Calculations on the etch step (*Si)3SiF + ClF(g) → (*Si)2SiF2 + *SiCl (ClF breaking the Si-Si back bond) on Si(111), with one F on each top Si atom (1.15 nm² cell) with rev-vdW-DF2//r2SCAN+rVV10 (remark: not checked against measurements; a ligand bridges two atoms, which the equation doesn't show; other bonds change too) yield a reaction energy (from the separated reactants to the product) of -2.34 eV. Calculations on the reaction [C5H7O2]* + MoO2Cl2 → Cl* + [C5H7O2]MoO2Cl* at a full inhibitor layer of acetylacetone (enol) (bound by Hacac → C5H7O2* + ½ H2; 3.3 per nm²) on clean Mo(110) surface (simulation cell cross-section 1.54 nm²) with optB88-vdW//r2SCAN+rVV10 (remark: not checked against measurements) yield a reaction energy (from the separated reactants to the adsorbed products) of -0.53 eV.